r²SCAN run on TaFeP2 (Pnma, no. 62) finished: nearest neighbours (Fe–P) = 2.28 Å, nearest neighbours (Ta–P) = 2.51 Å